Computed values

4H-silicon carbide, chlorine atom occupying a carbon lattice site neighboring a titanium atom occupying a silicon lattice site, 4H polytype, -1 charge state, spin-1, both on k sites (C and Si), roughly Cs symmetry | r²SCAN on HSE06 geometries | spin population summed over all C atoms: 0.32 electrons | spin population summed over all Cl atoms: 0.08 electrons | spin population summed over all Si atoms: 0.41 electrons | spin population summed over all Ti atoms: 1.19 electrons